Simulation summary

Sc2CuSnN4 (P-6m2) by PBEsol → atomic volume 13 Å^3/atom
NaAsF₄ (R-3m, #166) by LDA → elastic Debye temperature θ_D 388.1 K